Simulation summary

Crystal & Space group & Case & Theory & Remark & Surface energy γ [J/m²] \\
\hline
monoclinic K₄CsH₅ & C2/m & (100) face, film thickness 11.7 Å & PBEsol & - & 0.31 \\
orthorhombic GaInAg₂Sr & Imm2 & (010) face, film thickness 6.7 Å & PET-OMat-S (machine-learned potential) & - & 0.65 \\
HgTl & Pm-3m & (110) surface, 13.3 Å film & optB86b-vdW & doubtful: it includes the strain energy of another functional's geometry & 0.40 \\
rhombohedral Ga₄Pt₂RhBa & R3̄m & (101̄0) face, film thickness 4.9 Å & HSE06 & doubtful: it includes the strain energy of another functional's geometry & 1.09 \\
KBiS2 & P-3m1 & (10-10) surface, 3.5 Å film & HSE06 & doubtful: it includes the strain energy of another functional's geometry & 0.51 \\
tetragonal GaFe₄Hf₅ & P4/mmm & (101) face, film thickness 9.2 Å & HSE06 & doubtful: it includes the strain energy of another functional's geometry & 1.89 \\
tetragonal Ga₂ZnPdLa & I4̄m2 & (100) face, film thickness 6.5 Å & PBEsol & - & 1.27 \\
monoclinic Sc₄Te₄Se & C2/m & (110) face, film thickness 7.5 Å & PBEsol & - & 1.02 \\
ScZrRuCo & F-43m & (110) surface, 4.5 Å film & r2SCAN & - & 1.94 \\
orthorhombic Al₂Au₃ & Pnma & (100) face, film thickness 17.9 Å & PBEsol & - & 1.42 \\
rhombohedral Sn₂Ca & R3̄m & (112̄0) face, film thickness 11.1 Å & HSE06 & doubtful: it includes the strain energy of another functional's geometry & 0.84 \\
monoclinic BiCa₂F & P2₁/c & (001) face, film thickness 10.3 Å & r2SCAN+D3(BJ)-ATM & - & 0.47 \\
monoclinic Pd₈As₂P & C2/m & (100) face, film thickness 13.5 Å & PET-MAD-S 1.6 (machine-learned potential) & - & 1.10 \\
tetragonal ZnHgMg₂S₄ & I4̄2m & (100) face, film thickness 5.7 Å & HSE06 & - & 0.89 \\
hexagonal Cu₃Co & P6̄m2 & (112̄0) face, film thickness 6.2 Å & PBEsol & - & 2.12 \\
Heusler InPd₂Zr & - & (110) face, film thickness 4.6 Å & PBEsol & - & 1.48 \\
monoclinic La₄BBrCl₄ & C2/m & (010) face, film thickness 8.2 Å & r2SCAN+SOC & doubtful: it includes the strain energy of another functional's geometry & 0.65 \\
Ca5Mg4Y & P4/mmm & (101) surface, 3.8 Å film & PBEsol & - & 0.72 \\
monoclinic TaKO₃ & C2/c & (110) face, film thickness 7.8 Å & r2SCAN & - & 0.51 \\
cubic InAu₂Er & Fm3̄m & (110) face, film thickness 4.9 Å & PBEsol & - & 0.92 \\
trigonal Ni₂LaMgP₂ & P3̄m1 & (112̄0) face, film thickness 5.9 Å & N12 & doubtful: it includes the strain energy of another functional's geometry & 1.42 \\
monoclinic Pb₂RuNaO₆ & P2₁/c & (001) face, film thickness 16.1 Å & PBEsol & doubtful & 0.65 \\
Sr2CoReO6 & P21/c & (010) surface, 11.0 Å film & PBEsol & not the ground state & 1.20 \\
LaPdP & P63/mmc & (11-20) surface, 8.5 Å film & r2SCAN & - & 1.29 \\